MACE-MPA-0 (machine-learned potential) run on Ta2TiB4 (Immm), niobium dopant on a tantalum site, 1/10 substitution finished: ΔE_sub = 0.0 eV
r2SCAN run on NaYP2O7 (P21), Li substituting for Na, 1 in 4 (remark: doubtful: it includes the strain energy of another functional's geometry) finished: ΔE_sub = 0.1 eV